| crystal | symmetry | case | experimental value | theory | remark | result |
|---|---|---|---|---|---|---|
| InAl2As2Sb(1 0 0) surface | Imm2, #44 | 8.4 Å thick film | - | PET-OMAD-S (machine-learned potential) | - | surface energy 0.59 J m-2 |
| Au2AgPd(11-20) surface | P-6m2, #187 | 5.8 Å thick film | - | r2SCAN meta-GGA | - | E_vac − EF 4.65 eV |
| PdNiGe2 | Pmn21, #31 | - | - | PET-OMat-S (machine-learned potential) | without LO-TO splitting | ω_max(Γ) 254 cm-1 |
| Al2B3P5(0 1 0) surface | Cm, #8 | 3.4 Å thick film | - | DFT (PBEsol) | - | ionization potential (IP) 5.69 eV |
| InGaAl2S6 | R3, #146 | - | - | DFT (PBE) | - | hole effective mass (harmonic mean over directions) 0.664 mₑ; mixing energy relative to GaAlS3 and InAlS3 in the R3c structure 3.846 meV/atom |
| PtHgSn | F-43m, #216 | nickel-on-platinum substitution, substitution level 1/8 | - | DFT (PBEsol) | - | substitution energy 0.58 eV |
| TaWTi6C8 | P2/m | - | - | GFN1-xTB (tight binding) | - | G_VRH 158.6 GPa; E_Hill 400.1 GPa; maximum zone-centre phonon frequency ω_max of the modelled cell 648.5 cm-1; mixing energy relative to WTi3C4 and TaTi3C4 in the R-3m structure -61.79 meV/atom; polycrystalline Poisson's ratio ν (Hill average) 0.262; aggregate compressional wave velocity VP 7.733 km/s |
| WC-type niobium nitride(11-20) surface | - | 4.4 Å thick film | NbN (phase not stated): work function = 3.92 eV | DFT (PBE) | - | E_vac − EF 3.77 eV |
| anatase TiO2 | I41/amd | (110) surface, 4.0 Å film | TiO2 (anatase, I41/amd): mean surface energy = 0.74 J/m² (anhydrous surface) | MACE-MPA-0 (machine-learned potential) | - | surface energy 1.31 J m-2 |
| HfWO4(0 1 0) surface | Cmmm, #65 | 3.5 Å thick film | - | DFT (PBEsol) | - | N(E) within ~0.2 eV of EF 0.506 states/eV per atom |
| Na2BaMgN2O8 | P-3 | - | - | DFT (PBE) | - | mean atomic volume 11.8 Å³/atom |
| SnGeS2Se2 | Cm, #8 | atomically thin sheet, 2-layer-thick film | - | DFT-LDA | - | EA 5.91 eV |
| NbWSi4(1 0 0) surface | C2/m, #12 | 4.0 Å thick film | - | DFT (PBEsol) | - | surface energy 2.37 J m-2 |
| CoNiCu | P3m1, #156 | - | - | SevenNet-0 (machine-learned potential) | - | lowest optical phonon frequency at Γ (imaginary shown as negative) 81.83 cm-1 |
| L11 PtAg | R-3m | (10-10) surface, 4.1 Å film | - | DFT (PBE) | doubtful | N(E) within ~0.2 eV of EF 0.722 states/eV per atom |
| GeSi3(11-20) surface | P3m1, #156 | d_slab = 3.9 Å, hydrogen termination | - | DFT (PBE) | - | calculated E_gap 2.85 eV |
| β-zirconium nitride chloride | - | atomically thin sheet, 2-layer-thick film | - | rev-vdW-DF2 | - | hole effective mass (harmonic mean over directions) 1.510 mₑ |
| CuAgCd | Cmcm | - | - | PBE+D4 | - | N(E) within ~0.4 eV of EF 0.346 states/eV per atom |
| Ga2AsSb | R3m, #160 | selenium-on-antimony substitution (site 2 of 2), substitution level 1/8 | - | r2SCAN meta-GGA | - | N(E) within ~0.4 eV of EF 0.132 states/eV per atom |
| MgZnO2 | P3m1, #156 | - | - | DFT-LDA | - | mean atomic volume 11.6 Å³/atom |
| HfZrGa | Ima2, #46 | - | - | r2SCAN meta-GGA | - | mean atomic volume 19.9 Å³/atom |
| ScAl3O6(10-10) surface | P-3m1, #164 | 10.9 Å thick film | - | DFT (PBE) | - | surface energy 1.10 J m-2 |
| Ga3AlP2As2 | R3m, #160 | neutral gallium-on-aluminum antisite defect, 32 atoms per supercell, pure elements as reference | - | MACE-MPA-0 (machine-learned potential) | - | ΔEf 0.24 eV |
| ZnAlInSe4 | I-4, #82 | - | - | HSE06@PBE | - | calculated E_gap 2.27 eV |